Simulation summary

ωB97M-V//ωB97X-D3(BJ) gives gaseous ZrHCl (name: chlorohydridozirconium) a ΔE$_{relax}$ (cation, neutral geometry → cation geometry) of -0.18 eV and an anion relaxation energy (E$_{relaxed}$ − E$_{neutral}$ geometry) of -0.13 eV.
transition-state theory with Eckart tunneling on PW6B95-D3(BJ)//ωB97X-D3(BJ) predicts that the gas-phase abstraction Ir(EtCp)(chd) + H → Ir(cyclo[CH2CHCHCHCHCH])(EtCp) + H2 (chd: 1,3-cyclohexadiene) (remark: not checked against measurements) has a log10(k$_∞$/cm³ molecule⁻¹ s⁻¹) at 100 °C of -12.1, a log10(k$_∞$/cm³ molecule⁻¹ s⁻¹) at 200 °C of -11.8, a log10(k$_∞$/cm³ molecule⁻¹ s⁻¹) at 300 °C of -11.6 and a log10(k$_∞$/cm³ molecule⁻¹ s⁻¹) at 400 °C of -11.4.
PBE0-D3(BJ)//ωB97X-D3(BJ) gives the gas-phase dissociative ionization e⁻ + IrCp(PMe3) → IrCp⁺ + PMe3 + 2 e⁻ (remark: not checked against measurements) a minimum energy thermochemically required for the reaction at 0 K of 9.44 eV.
hybrid DFT (HSE06) predicts that bismuth on the titanium site in anatase TiO$_2$ (most favourable atomic arrangement for each defect charge) (remark: not checked against measurements) has a lowest eigenvalue of the elastic dipole tensor in charge state +1, with the Fermi level at the VBM (positive for lattice expansion) of 15.0 eV, an intermediate principal value of the elastic dipole tensor (positive = expansive) for charge state +1, Fermi level at the VBM of 15.0 eV and a largest eigenvalue of the defect force-dipole tensor at charge +1, with the Fermi level at the valence band edge (positive when the defect expands the lattice) of 15.1 eV.
DD-PBE0 on HSE06 geometries predicts that a hydrogen interstitial defect in zinc blende Si$_{0.5}$Ge$_{0.5}$ (an ordered alloy, charge 0, spin 1/2, about C3v symmetry, nucleus: Si with 4 Ge at 2.40 to 2.41 Å, 6.11 Å from the atom with the most spin, mean of 3 alike) (remark: this charge is never the stable one; probably depends on the cell's size; sensitive to the k-mesh) has a local spin population from Voronoi analysis of 0.009 electrons.
r2SCAN + a Boltzmann size-effect model predicts that C15 Al$_2$Ca (monocrystalline with (001) top facet, current flow along [110], zero surface specularity) (remark: not checked against measurements; its bulk resistivity comes from a calculation that missed its lab check) has a resistivity of a 5 nm wide square wire at 295 K of 25.6 μΩ-cm, a resistivity of a 10 nm wide square wire at 295 K of 18.5 μΩ-cm and a resistivity of a 20 nm wide square wire at 295 K of 14.4 μΩ-cm.
DFT (r2SCAN) predicts that a (101)-oriented MoSi$_2$ surface (space group I4/mmm, No. 139) (C11b structure, 17.8 Å slab, Si-terminated on both sides, cleaved at the 0.98 Å interlayer spacing, relaxed in a 1×1 cell, Si atom 1.79 Å below the topmost atom) has a vertical shift from the bulk lattice site (positive towards the vacuum) of 0.02 Å, a displacement parallel to the surface from the ideal bulk site of 0.03 Å, a QTAIM atomic charge of -0.09 e and a nearest-neighbour Si-Si distance of 2.503 Å.
DFT (r2SCAN) predicts that slip by 1/2[1-10] on the (110) plane in ZrC (space group Fm-3m, No. 225) has a magnitude of the slip vector of 3.332 Å.